With r²SCAN+rVV10, we obtain for MgV2O6(001) on a Si(111) substrate, fit 3 a shortest distance across of 1.72 Å.
Calculations on Fm-3m ZrN(100) on Pm-3m LaAlO3(100), fit 2 with r²SCAN+rVV10 yield a shortest distance across of 2.03 Å and an interface dipole of -0.270 eV.